trigonal Fe1 Ir3 Mn2 Ni6 (P-3m1) was studied in DFT (r2SCAN), where its crystallographic density Dx equals 12.39 g/cm3, its E_compound − E_competing phases equals 47 meV/atom, its cohesive energy equals 5.19 eV/atom and its DOS at the Fermi level equals 0.44 per eV per atom.
CoNi (P4/nmm) was studied in DFT (r2SCAN), where its shear modulus G equals 109 GPa and its Young's modulus equals 282 GPa. In experiments on CoNi (fcc, Fm-3m), the shear modulus is 69.6 GPa and the Young's modulus is 183.4 GPa (tensile test).